Computed values

Formula  System  Method  Remark  Result
amorphous SiO₂ with an areal OH density of 4.1 groups/nm²  reaction O-H* + SiMe3Cl → O-SiMe3* + HCl (first ligand exchange), surface cell area 1.45 nm²  transition-state theory on ωB97M-V//r2SCAN+rVV10 with a CCSD(T) cluster correction  r2SCAN+rVV10 missed its lab check on barriers; one patch of a glass that a learned potential made; the reference surface relaxed to a lower form  base-10 logarithm of the rate constant (s⁻¹) at 300 °C, with the adsorbed state as the initial state -0.8; base-10 logarithm of the rate constant (s⁻¹) at 400 °C, with the adsorbed state as the initial state 1.0
otherwise clean Si0.5Ge0.5(001)-2×1, strained to the lattice of Si (−2.0%)  reaction Cl* + H* → HCl(g) (recombinative desorption) at neighbouring atoms of two dimers in one row (Si-Cl and Si-H), 2.36 nm² cell  transition-state theory on HSE06-D3(BJ)//r2SCAN+rVV10  r2SCAN+rVV10 missed its lab check on barriers; one random arrangement of the alloy; the products lie above the transition state; the saddle may be that of another motion  log10(k/s⁻¹) at 400 °C -2.1; log10(k/s⁻¹) at 600 °C 1.7; log10(k/s⁻¹) at 800 °C 4.1; log10(k/s⁻¹) at 1000 °C 5.7
H-covered Si(110) surface, apart from the reacting sites  reaction SiHCl3(g) → SiCl3* + H* (dissociative adsorption) at two bonded surface atoms (bare Si and bare Si), surface cell area 1.25 nm²  transition-state theory on HSE06-D3(BJ)//r2SCAN+rVV10 with a CCSD(T) cluster correction  r2SCAN+rVV10 missed its lab check on barriers  base-10 logarithm of the rate constant (s⁻¹) at 800 °C, with the adsorbed state as the initial state 8.4; base-10 logarithm of the rate constant (s⁻¹) at 1000 °C, with the adsorbed state as the initial state 8.9